Simulation summary

Crystal, Space group, System, Functional, Remark, Electron affinity (EA) [eV], measured
(010)-oriented orthorhombic ordered In₀.₅Ga₀.₅N surface, "Pmc2₁, no. 26", slab thickness = 5.8 Å, HSE06@PBE, -, 4.2, -
CrOCl (chromium(III) oxide chloride), -, "neutral Cl vacancy (VCl) in a sheet, 24-atom supercell", PBEsol, doubtful, 4.9, -
beta-gallium monosulfide, -, "free-standing 2D crystal, N = 2 layers", PBEsol+D3, -, 3.8, -
orthorhombic MgSiN2, Pna21, "(100) surface, 13.2 Å film", PBEsol+D3, -, 2.4, -
orthorhombic scandium indium nitride (ScIn₂N₃), "Cmc2₁, no. 36", "(100) facet, slab thickness = 16.0 Å", r²SCAN, -, 4.1, -
Mg2AsI, R3m, "(11-20) surface, 6.6 Å film", PBE+D3(BJ), -, 3.5, -
(101̄1)-oriented R8 elemental silicon surface, -, H-terminated 19.8 Å slab, HSE06, -, 3.8, -
InAlO3, R3c, "(11-20) surface, 10.3 Å film", PBE+D3, -, 4.9, -
(001)-oriented titania-II surface, -, slab thickness = 7.4 Å, PBE, -, 4.5, "TiO2 (rutile, P42/mnm): electron affinity = 3.9 eV (approximate)"
monoclinic HfSSe, "C2/m, no. 12", "free-standing 2D crystal, N = 2 layers", HSE06@PBE, -, 4.8, -
tetragonal rubidium indium telluride (RbInTe₂), "I4/mcm, no. 140", "(101) facet, slab thickness = 8.5 Å", HSE06@PBE, -, 3.0, -
MgCd3S2Se2, Cm, "(010) surface, 8.4 Å film", PBEsol, -, 4.2, -
Sn3SSe3Te2, -, sheet, rSCAN, doubtful, 5.6, -
InGaAlSb3, P3m1, "(11-20) surface, 8.9 Å film", SCAN, -, 4.0, -
Sn2Ge2SSe3, Pm, "sheet, 1 layer", HSE06, doubtful, 3.0, -
rhombohedral InB₂N₃, "R3̄c, no. 167", "free-standing 2D crystal, N = 2 layers", rev-vdW-DF2, -, 3.2, -